Simulation summary

At the detailed balance with unit sticking on optB88-vdW//rev-vdW-DF2 level, MoO2(ads) on Mo(110) (remark: the same calculation in rev-vdW-DF2 missed its lab check on binding energies; some starts fell apart, so it may be short-lived) shows a log10 k_des(200 °C) in s⁻¹ of -47.6, a log10 k_des(300 °C) in s⁻¹ of -36.1 and a log10 k_des(400 °C) in s⁻¹ of -28.0.